Computed values

DFT-HSE06 run on NaGdO2 (R-3m) finished: calculated energy band gap = 5.38 eV
DFT-PBEsol run on Pd2S3 (R-3) finished: enthalpy of formation = -0.27 eV per atom
DFT-HSE06 run on V2Ru3Ir3 (R-3m, #166), +3.6% shear strain between [0001] and [11-20] finished: strain energy per atom = 8.437 meV atom⁻¹, tangential stress = 5.825 GPa
DFT (LDA) run on zinc-blende Si0.5Ge0.5 (F-43m, #216), +2% uniaxial strain along [001], other dimensions held finished: directionally averaged hole effective mass (harmonic mean) = 0.141 m_e, strain energy per atom = 3.673 meV atom⁻¹, axial stress under uniaxial loading (tensile positive) = 2.828 GPa
OFR2 run on CoIrNiSi6 (P3m1, #156) finished: density of states within about 0.2 eV of the Fermi energy = 0.243 states/eV per atom
DFT-r2SCAN run on Cd3Zn3SeTe5 (P2/m, #10) finished: mass density = 6.821 g/cm^3, average nearest-neighbor distance = 2.787 angstrom, lattice constant a = 7.172 angstrom, unit-cell edge length b = 4.149 angstrom, lattice parameter c = 10.23 angstrom, angle between the a and c axes of the conventional cell = 91.86 degrees
DFT-r2SCAN run on Ba2CuInO3S (P4/nmm, #129), +1.5% shear strain between [110] and [001] (remark: doubtful: the cells may differ in a second way, such as a distortion that only some of them made, so their differences needn't come from the stated change) finished: strain energy per atom = 0.520 meV atom⁻¹
MACE-MPA-0 (machine-learned potential) run on Co2Cu7Sn3 (Imm2, #44) finished: bulk modulus B = 126 GPa
DFT-r2SCAN run on Ti3Ta2AlC2 (P3m1, #156), on the lattice of Zr3Ta2AlC2 finished: density of states within about 0.2 eV of the Fermi energy = 0.478 states/eV per atom, spin polarization near the Fermi level = 22.32 %
r2SCAN+rVV10 run on W2Sn3S2Se8 (P3m1, #156) finished: enthalpy of formation = -0.34 eV per atom
PET-OMat-S (machine-learned potential) run on PdCu4Ni2 (P-1, #2) finished: mean atomic volume = 12.0 Å3/atom
PBEsol+SOC run on MnRhPdGa (F-43m) finished: density of states within about 0.2 eV of the Fermi energy = 0.570 states/eV per atom, maximum spin magnetic moment on a single atom = 3.714 μ_B, max. abs. orbital moment on a single atom = 0.017 μ_B
DFT-PBEsol run on NiCuAl2 (Cmme, #67) finished: mean atomic volume = 12.4 Å3/atom
rVV10+SOC run on NiO2 (Fm-3m, #225) finished: density of states within about 0.2 eV of the Fermi energy = 0.791 states/eV per atom
rVV10 run on C10H8BrAs3O2 (P21/m) finished: mean atomic volume = 13.0 Å3/atom
PBEsol+DMFT run on AgCu4CoSn2 (Pmm2, #25), +1% biaxial strain in the (010) plane finished: calculated energy band gap = 0.00 eV